Q: What does transition-state theory on r2SCAN+rVV10 (no better than guessing on published processes) give for the initial uptake of tetrakis(dimethylamido)hafnium after the inhibitor (dimethylamino)trimethylsilane (100 Pa; a full layer wherever it stays) on bare W(110) versus bare amorphous Al2O3 (precursor partial pressure 10 Pa) (remark: this method missed its lab check on sticking probabilities; first steps on ideal surfaces, not a film's selectivity; one patch of a glass that a learned potential made; the limits are for a further step that takes 1 s or no time; this approach missed its lab check on selectivity; uptake on W(110) may be too high; uptake on bare Al2O3 may be too high)?
A: The lower limit of log10 of the uptake rate on W(110) over that on bare Al2O3 (250 °C) is -1.6, the lower limit of log10 of the uptake rate on W(110) over that on bare Al2O3 (350 °C) is -1.7, the upper limit of log10 of the uptake rate on W(110) over that on bare Al2O3 (250 °C) is 1.5 and the upper limit of log10 of the uptake rate on W(110) over that on bare Al2O3 (350 °C) is 3.0.